crystal	space group	method	mean density of states in a window of roughly ±0.2 eV centred on E<sub>F</sub> [states/eV per atom]
PTaC<sub>2</sub>	P6<sub>3</sub>mc	PBE	0.697